DFT results

formula; case; method; remark; S–T gap E_singlet − E_triplet (without ZPVE) [eV]
gaseous V(NEtMe)3; name: tris(ethylmethylamido)vanadium; r2SCAN-D4//ωB97X-D3(BJ); the singlet is spin-contaminated, so the true gap is probably about twice this; 0.44
gaseous MoH2F3⁺; triplet, rearranged, cation of: trifluorodihydridomolybdenum; B2GP-PLYP-D3(BJ)//ωB97X-D3(BJ); the singlet is spin-contaminated, so the true gap is probably about twice this; 0.39
gaseous Ni(NMe2)⁻; triplet, anion of: (dimethylamido)nickel; B2GP-PLYP-D3(BJ)//ωB97X-D3(BJ); "the singlet is spin-contaminated, so the true gap is probably about twice this; a ground state's spin is unsure"; -0.52
gaseous RuI2(CO); name: carbonyldiiodoruthenium; PBE0-D3(BJ)//ωB97X-D3(BJ); the singlet is spin-contaminated, so the true gap may differ much; 0.24